Calculated properties

| crystal | system | method | remark | nearest surface Ru distance from adsorbate O [Å] | length of the C–H bond in the adsorbed state [Å] | length of the C–O bond in the adsorbed state [Å] |
|---|---|---|---|---|---|---|
| CH$_3$O adsorbed on O-precovered Ru(10$\bar{1}$5) with 8.9 O atoms per nm² | lateral cell area: 1.35 nm² | rev-vdW-DF2 | the layer rearranges into a higher form than its reference, and a lower one may exist; the search may have missed a lower arrangement of the layer | 2.05 | 1.10 | 1.44 |